Simulation summary

formula  symmetry  case  functional  remark  surface energy σ [J/m^2]
Cd<sub>2</sub>SeTe(11-20) surface  P3m1  6.8 Å film  RPBE  doubtful: it includes the strain energy of another functional's geometry  0.12